crystal	space group	theory	formation energy [eV per atom]	observed
CdNi2TeO6	R3	r²SCAN+U	-1.3	-
orthorhombic FeO(OH)	Pca2_1	DFT (r2SCAN)	-1.3	FeO(OH) (goethite, Pnma): formation enthalpy -558.98 kJ/mol (298 K)
monoclinic NaPd2AlO6	Cm	r²SCAN+rVV10	-1.5	-
orthorhombic Ca5Ga2As6	Pbam	r²SCAN+rVV10	-1.1	-
orthorhombic Ba2GeH4	Fmm2	hybrid DFT (HSE06)	-0.4	-
rhombohedral Gd2Al3Si	R-3m	DFT (r2SCAN)	-0.6	-
orthorhombic LaHf3N5	Cmcm	DFT (PBE)	-1.6	-
cubic Li2MgPb	F-43m	DFT (r2SCAN)	-0.3	-
hexagonal KCo4O8	P6_3/mmc	DFT (r2SCAN)	-1.3	-
NaTiCl3	Pnma	r²SCAN+U+rVV10	-1.9	-
Fe15MoO24	P-3m1	r²SCAN+U	-1.7	-
NaMgGaH6	P-31c	DFT (r2SCAN)	-0.1	-